AM05 gives neutral iron on the tantalum site in FeTa4P (P4/mcc) (24-atom host supercell, chemical potentials taken from the elemental phases) (remark: doubtful: it includes the strain energy of another functional's geometry) a defect formation energy of 1.20 eV.

optB88-vdW predicts that neutral titanium on the antimony site (next to 3 Ti and 3 Zr) in TiZr3Sb2As2 (P3m1) (32-atom host supercell, chemical potentials taken from the elemental phases) (remark: doubtful: it includes the strain energy of another functional's geometry) has a defect formation energy of 3.55 eV.

r2SCAN predicts that neutral tantalum on the iron site in FeTa3 (Pm-3n) (Fe-rich limit, 32-atom supercell) has a defect formation energy of 0.36 eV.

PET-OMAD-S (machine-learned potential) gives a neutral missing palladium atom (next to 4 La and 8 Pd) in Pd6ZrLa (P4/mmm) (32-atom host supercell, chemical potentials taken from the elemental phases) a defect formation energy of 0.56 eV.

LDA gives neutral silver on the aluminum site in Al4AgNiCo2 (Cmmm) (32-atom host supercell, chemical potentials taken from the elemental phases) (remark: doubtful: it includes the strain energy of another functional's geometry) a defect formation energy of 1.22 eV.

r2SCAN+SOC predicts that neutral platinum on the yttrium site in ZnPt2Y (P4/mmm) (32-atom host supercell, chemical potentials taken from the elemental phases) has a defect formation energy of 2.66 eV.

PBEsol predicts that a neutral interstitial oxygen atom in GaIn6PAs6 (R3m) (42-atom host supercell, chemical potentials taken from the elemental phases) has a defect formation energy of -0.83 eV.

r2SCAN+D3(BJ)-ATM predicts that a neutral missing bismuth atom in BiLa4As2Te (P2/m) (32-atom host supercell, chemical potentials taken from the elemental phases) has a defect formation energy of 3.34 eV.

r2SCAN+D3(BJ)-ATM predicts that a neutral missing fluorine atom (4-fold site) in CaF2 (P-62m) (Ca-rich limit, 54-atom supercell) (remark: doubtful: it includes the strain energy of another functional's geometry) has a defect formation energy of 0.80 eV.

r2SCAN gives a neutral missing selenium atom (site 5 of 6) in a sheet of SnTiSSe3 (36-atom host supercell, chemical potentials taken from the elemental phases) a defect formation energy of 0.56 eV.

MACE-MPA-0 (machine-learned potential) gives a neutral missing sulfur atom in Ga2SSe2 (Cm) (30-atom host supercell, chemical potentials taken from the elemental phases) a defect formation energy of 2.76 eV.

PBEsol predicts that a neutral Ni interstitial in Pd4NiAlP (P4/mmm) (28-atom cell, from the pure elements) has a defect formation energy of 1.62 eV.

r2SCAN+rVV10+SOC gives a neutral P vacancy (site 4 of 5) in In7P5Sb2 (P1) (28-atom cell, from the pure elements) (remark: doubtful: it includes the strain energy of another functional's geometry) a defect formation energy of 2.72 eV.

SevenNet-l3i5 (machine-learned potential) gives a neutral Co vacancy (next to 4 Co, 2 Fe and 6 Ni) in Fe4Co3Ni3 (Pm) (40-atom cell, from the pure elements) a defect formation energy of 1.44 eV.

LDA gives a neutral missing tellurium atom (site 2 of 2) in La6Ge2AsTe3 (P-1) (36-atom host supercell, chemical potentials taken from the elemental phases) (remark: doubtful: it includes the strain energy of another functional's geometry) a defect formation energy of 4.24 eV.

PBEsol predicts that a neutral native palladium interstitial in In2CuNiPd (P3m1) (30-atom host supercell, chemical potentials taken from the elemental phases) has a defect formation energy of -1.74 eV.